Calculated properties

| compound | space group | case | functional | remark | result |
|---|---|---|---|---|---|
| BNbTi | Cmcm | - | r2SCAN meta-GGA | - | E$_{form}$ -0.53 eV per atom |
| chalcopyrite copper aluminium disulphide | I$\bar{4}$2d | - | full matrix elements in PBEsol, on HSE06's bands | - | μ$_p$ (full-matrix-element calculation) 57 cm2/V·s |
| Li$_3$O$_8$P$_2$V | C2/m | - | r2SCAN+U | - | density ρ 3.22 g/cc; signed distance to the hull of all other phases (positive above) 18 meV atom⁻¹ |
| Al$_2$GeTe | I$\bar{4}$2d | temperature: 300, mass of: Al, mass: 75.0 | Boltzmann equation in the hybrid HSE06, with Al's mass set to 75 | - | average lattice thermal conductivity at 300 K from the Boltzmann transport equation (HSE06, mass of one element changed) 13.09 W/m-K; lattice thermal conductivity along the most conductive direction at 300 K from the Boltzmann transport equation (HSE06, atomic mass of one element changed) 13.21 W/m-K; phonon thermal conductivity κ$_{ph}$ in the lowest-κ direction at 300 K, from the Boltzmann equation with the HSE06 hybrid functional and a modified mass for one element 12.83 W/m-K; lattice thermal conductivity anisotropy ratio κ$_{max}$/κ$_{min}$ at 300 K (BTE, HSE06, one element's mass changed) 1.03; average isotopically pure lattice thermal conductivity at 300 K (BTE, HSE06, atomic mass of one element changed) 13.40 W/m-K; HSE06-BTE average phonon linewidth normalized by frequency at 300 K with mass substitution on one element 0.80 % |
| CdHg$_2$S$_2$Se | Imm2 | - | r2SCAN+rVV10 | - | shear modulus 14 GPa; Young's modulus E 38 GPa |
| BaPdS$_2$ | Cmcm | - | HSE06+D3 | - | V/N 24.3 Å³/atom |
| Zr3TiZn4 | P4/mmm | - | r2SCAN meta-GGA | - | V/N 17.6 Å³/atom |
| CdP4 | P21/c | - | r2SCAN meta-GGA | - | shear modulus 32 GPa; Young's modulus E 83 GPa |
| Al$_{10}$O$_{16}$Zn | R3m | - | r2SCAN with independent particles and HSE06's gap, at long wavelengths | - | static birefringence Δn (IPA) 0.010; zero-frequency IPA refractive index n(0) 1.70 |
| guyanaite (chromium(III) oxyhydroxide) | Pmn2$_1$ | - | r2SCAN+U | - | magnetization M 0.00 μB/atom |
| BiCa$_2$MnO$_6$ | P2$_1$/c | - | r2SCAN meta-GGA | - | V/N 12.3 Å³/atom |
| Na$_2$PtTe$_2$ | Cmc2$_1$ | - | r2SCAN+rVV10 | - | V/N 26.8 Å³/atom |
| Co$_5$Fe$_3$ | Cmmm | j: 0.3, double counting: fixed, bands: r2scan, kelvin: 600 | r2SCAN+DMFT at 600 K with J = 0.3 eV and a fixed double counting | with mostly assumed scattering | paramagnetic-state electron thermal conductivity at 600 K from dynamical mean-field theory 58.8 W/m-K |
| barium copper tin sulfide | P3$_1$21 | - | r2SCAN+rVV10 | - | max. principal κ$_L$ (300 K, BTE, r2SCAN) 2.12 W/m-K |
| Cd5SeS4 | Cmc21 | temperature: 300, mass of: Se, mass: 32.1 | Boltzmann equation in r2SCAN, with Se's mass set to 32.1 | - | average lattice thermal conductivity at 300 K (BTE, r2SCAN) with the atomic mass of one element changed 8.52 W/m-K; maximum directional κ$_L$ at 300 K from the r2SCAN phonon Boltzmann transport equation with one element's mass modified 9.73 W/m-K; minimum over directions of the lattice thermal conductivity κ$_l$ at 300 K from r2SCAN Boltzmann transport with mass substitution on one element 7.72 W/m-K; κ$_L$,max/κ$_L$,min at 300 K (r²SCAN, BTE, mass of one element modified) 1.26; isotopically pure average lattice thermal conductivity at 300 K (r2SCAN, BTE, one element's mass changed) 8.78 W/m-K; mean relative phonon linewidth at 300 K (BTE, r2SCAN, one element's mass changed) 0.85 % |
| BaBi$_2$O$_6$ | P$\bar{3}$1m | - | r2SCANh | - | V/N 17.3 Å³/atom |